[r2SCAN+rVV10] clean copper (111) surface, HfCl4 adsorbed on a full inhibitor layer of p-toluidine (bound by toluidine → C7H8N* + ½ H2; 4.0 per nm²), 1.48 nm² periodic slab model: closest approach of the molecule's Hf to any inhibitor H atom = 3.34 angstrom, elevation of the precursor's Hf above the highest non-hydrogen atom of the undisturbed layer = 2.8 angstrom, net molecular charge in the adsorbed state (Bader partitioning) = 0.00 e